First-principles data

| compound | symmetry | system | theory | remark | result |
|---|---|---|---|---|---|
| CoFePt₂ | No. 123 | - | r²SCAN | - | formation energy per atom -0.24 eV/atom |
| O₆Sc₃Y | No. 11 | - | HSE06 | - | calculated Eg 4.27 eV |
| Fe₇Mn | No. 139 | (314) slab | r²SCAN | - | surface energy 2.39 J m-2 |
| LiPrSb | No. 62 | (102) slab | r²SCAN | - | work function 2.77 eV |
| InS₃Y | No. 11 | - | r2SCANh | the crystal is unstable | energy change ΔE on losing sulfur as a solid 0.519 eV per S atom |
| MnNiSi2 | P21 | double counting: fixed, kelvin: 600 | r2SCAN+DMFT at 600 K with a fixed double counting, paramagnetic | - | paramagnetic DMFT band gap 0.0 eV |
| Co₂La₂O₃Se₂ | No. 139 | (105) slab | r²SCAN | - | ionization potential 3.93 eV |
| In₈IrSc₂ | No. 123 | (113) slab | r²SCAN | - | work function 4.19 eV |